{"compound": "free-standing (1̄11) slab of monoclinic (P21/c) Hf₀.₅Zr₀.₅O₂ with 6 cation layers", "system": "Hf and Zr in alternate planes, bare, doped with 1 Y for Hf and 1 interstitial H per 44 Å² cell, dopants in the middle layers", "method": "PBEsol on r2SCAN+rVV10 geometries", "remark": "not checked against measurements", "solution energy (taking up bixbyite Y2O3 and H2O and giving off monoclinic HfO2) [eV per Y]": 0.043, "magnitude of the change on doping in the vacuum-level step [eV]": 0.17}